Computed values

DLPNO-CCSD(T)/CBS//B3LYP-D4 plus ωB97M-V/SMD solvation predicts that the process HF + Hf(OH)3(NHHf(OH)3) → Hf(OH)3(NH2) + HfF(OH)3 in the aqueous phase (undissociated molecules at 1 mol/L in pure water, no explicit solvent) (remark: checked against only a few measurements; the continuum hydrates HF too weakly) has a G(products) − G(reactants) at 25 °C of -112.6 kJ mol⁻¹. r2SCAN-D4/SMD//B3LYP-D4 predicts that H2O + Si(OH)2(OSiH3)(CH2CH2CF3) → SiH3(OH) + Si(OH)3(CH2CH2CF3) (in water) (undissociated molecules at 1 mol/L in pure water, no explicit solvent) (remark: checked against only a few measurements) has a G(products) − G(reactants) at 25 °C of 6.4 kJ mol⁻¹. ωB97M-V/SMD//B3LYP-D4 gives the aqueous reaction HOCl + H16OSi10 (SMILES O[SiH]1[SiH]2[SiH2][SiH]3[SiH2][SiH]([SiH2]2)[SiH2][SiH]1[SiH2]3) → HCl + H16O2Si10 (SMILES O[SiH]1O[SiH]2[SiH2][SiH]3[SiH2][SiH]([SiH2]2)[SiH2][SiH]1[SiH2]3) (undissociated molecules at 1 mol/L in pure water, no explicit solvent) (remark: checked against only a few measurements) a G(products) − G(reactants) at 25 °C of -414.4 kJ mol⁻¹ and a Δ_rE (electronic) of -420.7 kJ mol⁻¹. ωB97M-V/C-PCM//B3LYP-D4 predicts that the process H2O2 + Ti(NH2)3(NHTi(NH2)3) → Ti(NH2)4 + Ti(NH2)3(OOH) in the aqueous phase (undissociated molecules at 1 mol/L in pure water, no explicit solvent) (remark: checked against only a few measurements) has a G(products) − G(reactants) at 25 °C of -55.4 kJ mol⁻¹. DLPNO-CCSD(T)/CBS//B3LYP-D4 plus ωB97M-V/SMD solvation gives H2O + Si(OH)3(CH2SiF3) → Si(OH)3(CH3) + SiF3(OH) (in water) (undissociated molecules at 1 mol/L in pure water, no explicit solvent) (remark: checked against only a few measurements) a G(products) − G(reactants) at 25 °C of -87.0 kJ mol⁻¹. LC-ωPBE-D3(BJ)/SMD//B3LYP-D4 gives the aqueous-phase reaction H2O2 + Si(OH)3(Si(SiH3)3) -> H2O + Si(OH)3(OSi(SiH3)3) (undissociated molecules at 1 mol/L in pure water, no explicit solvent) (remark: checked against only a few measurements) a G(products) − G(reactants) at 25 °C of -496.0 kJ mol⁻¹. ωB97M-V/C-PCM//B3LYP-D4 predicts that CH3C(O)OOH + SiH2F(SiH3) → CH3COOH + SiHF(OH)(SiH3) (in water) (undissociated molecules at 1 mol/L in pure water, no explicit solvent) (remark: checked against only a few measurements) has a G(products) − G(reactants) at 25 °C of -437.4 kJ mol⁻¹. LC-ωPBE-D3(BJ)/SMD//B3LYP-D4 predicts that HF + SiH2(NH2)2 → SiHF(NH2)2 + H2 (in water) (undissociated molecules at 1 mol/L in pure water, no explicit solvent) (remark: checked against only a few measurements; the continuum hydrates HF too weakly) has a G(products) − G(reactants) at 25 °C of -127.2 kJ mol⁻¹.